Calculated properties

RS-DDH run on CrF₆LiSr (P312) finished: theoretical widest gap near the Fermi level = 8.880 eV, theoretical gap between filled and empty levels = 8.880 eV, largest spin moment on one atom = 2.865 μB
PBEsol run on LaPS₂Y₂ (P1) finished: formation energy = -2.03 eV per atom
r²SCAN+rVV10 run on GeMn₃Ta₂ (P6₃/mmc), neutral v_Ge defect, 36-atom cell, from the pure elements finished: formation energy = 4.10 eV
TM run on Co₇NbRh₂Ta₂ (P4mm), neutral Ta_Nb defect, 48-atom cell, from the pure elements (remark: doubtful: it includes the strain energy of another functional's geometry) finished: formation energy = -0.24 eV